Q: What does r2SCAN+SOC give for a (010)-oriented TaMoSi surface (space group Ima2, no. 46) (12.0 Å slab)?
A: The computed E_gap is 0.00 eV.